Simulation summary

Q: What does r²SCAN with HSE06 band edges give for a thallium dopant on a lead site in PbAs2O6 (P-31m, No. 162)?
A: The PL FWHM (300 K, electron capture, initial charge 0) is 0.54 eV.

Task: estimate the r²SCAN+rVV10 with HSE06 band edges result for a barium interstitial in Ba4SeS3 (Cmmm, No. 65) (growth conditions most conducive to defect formation) (remark: further charges may be stable).
Answer: ΔEf(q = +2) with the Fermi energy at the VBM -1.94 eV, ΔEf(q = +1) with the Fermi energy at the VBM 0.74 eV and ΔEf(q = 0) with the Fermi energy at the VBM 3.64 eV

Q: What does r²SCAN+rVV10 give for the (010) face of K6Si2OS6 (P2_1/c, No. 14) (outermost layer K, subsurface S and K)?
A: The displacement of surface potassium atoms away from the middle of the slab is -0.07 Å.

Task: estimate the DD-RSH-CAM result for a zirconium dopant on a scandium site in Sc3GaO6 (R-3, No. 148) (remark: further charges may be stable).
Answer: (+1/0) defect level above the top of the valence band 6.65 eV and donor ionization energy (+1/0) 1.17 eV